Calculated properties

[r²SCAN on HSE06 geometries] m-HfO2, point defect N_{i}, charge 0, spin 1/2, about C1 symmetry, nucleus: Hf with 7 O at 2.09 to 2.29 Å and 1 N at 2.19 Å, 2.19 Å from the atom with the most spin: net spin within the atom's Voronoi cell = -0.004 electrons
[r²SCAN] amorphous phase of InGaZnO4 (3 K/ps quench), O atom (bonded to 1 In, 1 Ga and 1 Zn; 3.55 Å from the defect) at an O vacancy (charge 0; the missing O was bonded to 1 In, 1 Ga and 2 Zn; nearest metals In at 1.5 Å, Ga at 1.8 Å, Zn at 2.2 Å, Zn at 2.7 Å and Ga at 3.5 Å) (remark: not checked against measurements; a learned potential made the glass; includes a lasting rearrangement of the glass; with the core hole its sign may differ): initial-state O 1s core-level shift (CLS) from the mean O binding energy in the defect-free film = -0.42 eV, O 1s BE shift (initial state only, same atom, defective minus pristine) = 0.02 eV
[HSE] Hf site occupied by La in a stack of amorphous HfO2 between two W(110) contacts with an extra 6.2 O per nm², 2.7 Å off the electrode's outermost plane at interface 1, site: 7 O, 8.8×10¹³ per cm² (remark: one site in one model; includes a wider rearrangement of the stack; a hybrid's energy for a metal is a doubtful reference; not checked against measurements): E_form at the electrode EF vs. dhcp La and hcp Hf = -0.18 eV
[RPBE-D3//r²SCAN+rVV10] BCl3 adsorbate on a bare α-Al2O3(0001) slab, coverage 0.73 per nm², reacted: split into BCl2 (on Al and O) and Cl (on Al), 1 B-Cl bond opened (remark: not checked against measurements; other products may be lower): adsorption energy with surface reaction, referenced to the gas-phase molecule (exothermic negative) = -2.74 eV
[r²SCAN+rVV10] α-cristobalite SiO2(101) surface with a single-silanol density of 4.9 nm⁻², reaction O-Hf(OEt)3* → O-HfH(OEt)2* + MeCH=O (β-hydride elimination; following O-H* + Hf(OEt)4 → O-Hf(OEt)3* + EtOH; the grafted Hf is bonded to one O and one OH of the surface), 1.63 nm² supercell (remark: not checked against measurements; the saddle may be that of another motion): Ea = 2.01 eV, energy barrier of the reverse surface reaction, from adsorbed products = 0.09 eV, energetic span δE, max(Ej − Ei) with state j after state i, desorption included = 2.88 eV
[ωB97M-V/C-PCM//B3LYP-D4] aqueous-phase scission of the germanium–oxygen bond in Ge(OH)3-OGe(OH)3 (a molecular model for GeO2) by H3PO4, associative pathway, 3 additional explicit waters, etchant concentration 1 mol/L (remark: this method missed its lab check): relative Gibbs energy of the pre-reactive complex (25 °C, separated reactants as zero) = 11.3 kJ/mol, Gibbs free energy of the first transition state (Ge-O bond formation) relative to the separated reactants at 25 °C = 10.5 kJ/mol, ΔG(INT) vs. separated reactants (adduct, 25 °C) = 8.1 kJ/mol, relative Gibbs energy of TS2 (Ge-O cleavage and H transfer, 25 °C, separated reactants = 0) = 40.3 kJ/mol, ΔG of the product complex vs. separated reactants (25 °C) = 31.1 kJ/mol
[HSE06-D3(BJ)//r²SCAN+rVV10] amorphous Si3N4 with 4.3 NH2 and 4.3 NH per nm², reaction N-H* + HfCp2Cl2 → N-Hf(C5H5)2Cl* + HCl (HfCp2Cl2 = dichlorobis(cyclopentadienyl)hafnium), 1.16 nm² cell (remark: not checked against measurements; its edge-sharing tetrahedra may be unusually reactive; one patch of a glass that a learned potential made; the adsorbed by-product has given its proton to another atom; the slab has a lower form): adsorbed-product state energy with respect to the isolated reactants = -1.02 eV, reaction energy for desorption of the gaseous product = 1.39 eV
[optB88-vdW//rev-vdW-DF2] Rh(PF3)(a) → Rh(a) + PF3(a) on the RhAl(110) surface terminated by both Al and Rh (remark: this method puts whole depositions too far uphill): ΔE_rxn (species adsorbed separately) = 0.07 eV
[optB88-vdW//r²SCAN+rVV10] pristine Ru(0001), reaction Hf(OtBu)4 → C16H35HfO4* + H* (by C-H scission; Hf(OtBu)4 = tetrakis(tert-butoxo)hafnium), surface cell area 1.57 nm² (remark: not checked against measurements): adsorbed-product state energy with respect to the isolated reactants = -2.42 eV
[HSE] Si, point defect Nb_{i}, global-minimum configuration found for each charge state (remark: a charge isn't stable at this strain): E_f(ε) − E_f(0) for charge state q = -1 with EF at the VBM, biaxial strain ε = +2% in the (001) plane, most favorable orientation = -233 meV
[ωB97M-V//ωB97X-D3(BJ)] the gas-phase dissociative electron attachment e⁻ + Ru(CO)2(PF3) → Ru(CO)2⁻ + PF3 (remark: not checked against measurements): thermochemical onset at 0 K = 0.35 eV
[transition-state theory on rev-vdW-DF2//r²SCAN+rVV10] monoclinic ZrO2(-111), hydroxylated (4.5 bridging OH per nm²), HfCl4 adsorbed on a full inhibitor layer of bis(dimethylamino)dimethylsilane (bound by SiMe2(NMe2)2 + H* → SiC4H12N* + C2H7N; 2.3 per nm²), less one molecule per cell,, surface cell area 1.33 nm² (remark: not checked against measurements; with estimated vibrations): Arrhenius Ea for molecular desorption at 250 °C = 2.64 eV, base-10 logarithm of the rate constant for desorption of the intact molecule in s⁻¹ at 150 °C = -14.1, base-10 logarithm of the rate constant for desorption of the intact molecule in s⁻¹ at 250 °C = -8.1, base-10 logarithm of the rate constant for desorption of the intact molecule in s⁻¹ at 350 °C = -4.1
[rev-vdW-DF2//r²SCAN+rVV10] AlN(0001), with NH2 on three in four of the top Al atoms and NH3 on the rest, reaction N-H* + Mo(C6H6)2 → N-Mo(C6H6)(C6H6·H)*, 1.00 nm² cell (remark: r2SCAN+rVV10 missed its lab check on barriers; a lower path may exist; the polar slab has an unscreened field): activation barrier relative to the adsorbed state = 3.41 eV
[LAK + Boltzmann transport with a constant mean free path] hafnium cobalt phosphide HfCoP (Pnma), crystal structure from r2SCAN, cell edges b, a, c in order of increasing length (remark: not checked against measurements; its Fermi surface is small, so slight doping could change this greatly): [ρ(B) − ρ(0)]/ρ(0) (orbital, B ⊥ J, mean of three axes, Bλ = 100 T nm) = 4.7 %, [ρ(B) − ρ(0)]/ρ(0) (orbital, B ⊥ J, mean of three axes, Bλ = 1000 T nm) = 160 %, orbital Δρ/ρ (B ∥ I, three-axis average, Bℓ = 100 T nm) = 1.0 %, orbital Δρ/ρ (B ∥ I, three-axis average, Bℓ = 1000 T nm) = 18 %
[ωB97X-D3(BJ)] gaseous SnCl2Br2⁻, doublet, anion of: dibromodichlorotin: zero point energy (ZPE) = 0.086 eV, minimum harmonic frequency ω_min = 37 cm⁻¹, harmonic wavenumber of the highest-frequency mode = 328 cm⁻¹
[HSE06 + transition-state theory with a kT/h prefactor] V_O near the a-Al2O3/a-InGaZnO4 interface, 0.4 Å into the amorphous Al2O3 from interface 2, total charge +1, reaction: H in the O vacancy → the vacancy + H on a nearby anion (remark: one path at one site in one model; the products have a lower arrangement; not checked against measurements): zero-point-corrected log10 of the reverse reaction rate in s⁻¹ at 125 °C = 7.5, zero-point-corrected log10 of the reverse reaction rate in s⁻¹ at 400 °C = 9.9
[r²SCAN+rVV10] crystalline Rh (Fm-3m), etch reaction Rh(s) + 2 Hhfac(g) → Rh(hfac)2(g) + H2(g): ΔE_overall per atom removed = 1.67 eV
[B2GP-PLYP-D3(BJ)//ωB97X-D3(BJ)] gas-phase dissociation Pt(CO)2(SMe2) → Pt(CO)2 + Me2S (remark: not checked against measurements): BDE(0 K) = 0.85 eV
[PBEsol + non-self-consistent spin-orbit coupling on rescaled r²SCAN geometries] Ir (Fm-3m) (remark: not checked against measurements): bulk ballistic G/A along [111] (T = 300 K) = 1.83 ×10¹⁵ S/m²
[DD-PBE0] F on O's site in amorphous In-Zn oxide (In:Zn = 2:1) (remark: a learned potential made the glass; not checked against measurements): intersite standard deviation of the energy change on filling the oxygen vacancy (per ½F2 consumed, vacant site charge +2, filled site charge +1, εF at the CBM) = 0.59 eV
[r²SCAN] ScAl intermetallic (Pm-3m), off-center Cl on the Al site (remark: not checked against measurements): defect formation energy relative to the lowest-energy Cl site at the Sc-rich limit where a native defect becomes spontaneous = 0.00 eV, defect formation energy relative to the lowest-energy Cl site at the Al-rich limit where a native defect becomes spontaneous = 0.03 eV, formation energy relative to the most stable Cl site, at the midpoint of the chemical potential range = 0.00 eV
[optB88-vdW//rev-vdW-DF2] ring opening of adsorbed cyclo[CCHCHCHCHCH] to CHCHCHCHCCH* on Mo(111) (remark: not checked against measurements): ΔE_rxn (species adsorbed separately) = -0.41 eV
[RPBE//r²SCAN+rVV10] clean β-Ga2O3(010), reaction Ga* + TiF4(g) → [1 Ti in Ga's place, with 1 F adsorbed]* + GaF3(g) at a top Ga atom (originally bonded to 3 O), 1.37 nm² supercell (remark: not checked against measurements; the surface is metastable, as it has a lower form): ΔE of the conversion reaction = 0.28 eV
[rev-vdW-DF2] an adlayer of NO on Si/Ti-terminated C54-TiSi2(131) (axes a < b < c), 1.11 nm² cell (remark: not checked against measurements; lies above a mixture of thinner and denser layers in rev-vdW-DF2): mean adsorption energy per adsorbate at 4.5 per nm² (negative values mean binding) = -3.09 eV
[r²SCAN + Landauer transport] S at the Σ19 (331)[1-10] symmetric tilt grain boundary in fcc Cu, interstitial occupancy, solute areal density of 3.59×10¹⁴ cm⁻² (remark: this method missed its lab check on pure metals' clean boundaries; the solute changed the boundary's structure; may not be converged): solute contribution to the specific grain boundary resistance = 0.185 fΩ m², areal resistance = 0.440 fΩ m², R̄ = 33.7 %, area-normalised Landauer conductance, G/A = 0.7666 ×10¹⁵ S/m²
[GGA-PBEsol] charge-compensated Al-doped tetragonal ZrO2 (P42/nmc) with Al on 18.8% of cation sites and vacancies on 4.69% of O sites, zero stress, one Zr26Al6O61 special quasirandom structure (SQS) (remark: not checked against measurements; the tetragonal cell is distorted, and is tetragonal only on average): mean electronic dielectric constant = 5.06
[r²SCAN + T-matrix and Boltzmann transport] zinc-blende GaSb (F-43m), B on Sb's site, charge -2, no free-carrier scattering (remark: this method missed its lab check on dopants that give free carriers; the defect's scattering is probably a little low): kL (300 K, defect conc. 1e17 cm⁻³) = 36.2 W/m·K, phonon thermal conductivity at 300 K and a defect density of 1 × 10¹⁸ cm⁻³ = 35.9 W/m·K, lattice thermal conductivity (LTC) with 1 × 10^19 defects/cm^3 at T = 300 K = 33.5 W/m·K, 300 K lattice thermal conductivity at a defect density of 1E20 cm-3 = 22.4 W/m·K, phonon thermal conductivity at 300 K and a defect density of 1 × 10²¹ cm⁻³ = 8.77 W/m·K
[ωB97X-D3(BJ)] gaseous TaO2⁻, singlet, anion of: tantalum dioxide: zero point energy (ZPE) = 0.136 eV